DFT results

crystal, system, functional, remark, result
"OH-terminated m-HfO2(-111) (terminal OH: 2.3 nm⁻², bridging OH: 2.3 nm⁻²)", "surface Hf atom (bonded to 5 O, and to O of the adsorbate; 1.6 Å below the adsorbate-free surface's top heavy atom) beside intact adsorbed CF3COOH, coverage 0.76 per nm²", PBEsol ΔSCF on r²SCAN+rVV10 geometries, "its lab check passed, but had no case like this; at best metastable, as a reacted form is lower; a bond of the surface opens; less sure for a transition metal in a compound", Hf 4f7/2 binding energy shift relative to the substrate peak -0.06 eV
amorphous SiO2 with 4.1 OH per nm², "Hf atom (in ClHf; bonded to Cl, and to 3 O of the surface) of the adsorbed product of the step O-H* + (O)2HfCl2* → (O)3HfCl* + HCl (earlier: HfCl4 binds at O-H and loses Cl as HCl, then the grafted group loses Cl as HCl to another O-H), coverage 0.69 per nm²", r²SCAN ΔSCF on r²SCAN+rVV10 geometries, "not checked against measurements; one small patch, and a learned potential made the glass; the surface is metastable, as it has a lower form; the product may have lower forms; less sure for a transition metal in a compound", "Hf 4f7/2 chemical shift referenced to the hafnium atom bonded to 4 Cl in the free HfCl4 molecule -1.03 eV; Hf 4f7/2 binding-energy shift excluding final-state relaxation, relative to Hf coordinated to 4 Cl in gaseous HfCl4 -0.69 eV; final-state relaxation contribution to the Hf 4f7/2 chemical shift from hafnium bonded to 4 chlorine atoms in the free HfCl4 molecule -0.34 eV"